DFT results

Ca$_4$Mn$_2$As$_2$Te$_3$ (P$\bar{3}$m1, No. 164) by DFT-r2SCAN => atomic volume 27 A^3/atom
LiAs (P2$_1$/c, No. 14) by DFT-HSE06 => calculated bandgap energy 1.0 eV